DFT results

Within GGA-PBEsol, a LaNbPO(1 0 0) slab (space group P4/nmm, no. 129) (10.0 Å thick) is found to have a work function of 3.45 eV. Within r²SCAN, a (110) film of Ba<sub>4</sub>Mg<sub>5</sub>Y (≈12-Å-thick layer with the outermost Ba substituted by La, indices in the ordered crystal's lattice basis) is found to have a work function of 3.30 eV. Within r²SCAN, a (0001) film of Ta<sub>5</sub>Mo<sub>2</sub> (thickness ≈ 13 Å, indexed as {111} in the underlying cubic cell, Nb substituted for the outermost Ta) is found to have a work function of 3.44 eV. Within GGA-PBEsol, a SrZn<sub>2</sub>Ge<sub>2</sub>(1 0 0) slab (space group P4/nmm, no. 129) (8.7 Å thick) is found to have a work function of 3.81 eV. a Co<sub>2</sub>Pd<sub>2</sub>Ni(1 1 0) slab (space group I4mm, no. 107) (7.4 Å thick) was studied in HSE, where its work function equals 4.50 eV. an AuSn<sub>4</sub>(1 1 0) slab (space group I4<sub>1</sub>/a, no. 88) (8.8 Å thick) was studied in optB86b-vdW, where its work function equals 4.18 eV. a Nb<sub>2</sub>TiMoC<sub>4</sub>(1 0 0) slab (space group I-4m2, no. 119) (4.4 Å thick) was studied in r2SCAN+D3(BJ)-ATM (remark: doubtful), where its work function equals 3.40 eV. Within r²SCAN, a RbCuCl<sub>3</sub>(1 0 0) slab (space group I4/mcm, no. 140) (10.5 Å thick) is found to have a work function of 6.51 eV.